Computed values

crystal  space group  system  theory  remark  result
(11$\bar{2}$0)-oriented SnCSi$_{6}$ surface  #160  t$_{film}$ = 3.7 Å  DFT-LDA  -  VBM depth below vacuum 4.81 eV
AlGa$_{3}$In$_{2}$As$_{6}$  #1  neutral antisite aluminum on the arsenic sublattice ($\mathrm{Al_{As}}$) (site 6 of 6), 24-atom supercell, referenced to the pure elements  MACE-MPA-0 (machine-learned potential)  -  defect formation energy 1.99 eV
(11$\bar{2}$0)-oriented Sn$_{2}$GeSeTe$_{2}$ surface  #156  t$_{film}$ = 8.5 Å  PET-MAD-S 1.6 (machine-learned potential)  -  surface energy per unit area 0.23 J m-2
ScInTe$_{3}$  #8  two-dimensional (2D) nanosheet, thickness of 3 layers  DFT (r2SCAN)  -  calculated band gap 0.00 eV
Mo$_{2}$W$_{2}$S$_{7}$Se  #6  two-dimensional (2D) nanosheet, thickness of 2 layers  DFT-LDA  doubtful  EA 4.18 eV
Bi$_{2}$Sb$_{2}$S$_{3}$Te$_{3}$  #8  -  r²SCAN+D3(BJ)  -  CBM effective mass 0.17 m_e
Zn$_{2}$SSe  #156  lithium replacing zinc ($\mathrm{Li_{Zn}}$) (next to 3 S and 1 Se), 25% Li doping  rSCAN  -  calculated largest spacing between adjacent energy levels near the Fermi level 2.453 eV; calculated HOMO-LUMO gap 0.000 eV
SiGeC$_{2}$  #115  -  DFT-LDA  -  formation energy referenced to the F$\bar{4}$3m phases of SiC and GeC 7.039 meV atom⁻¹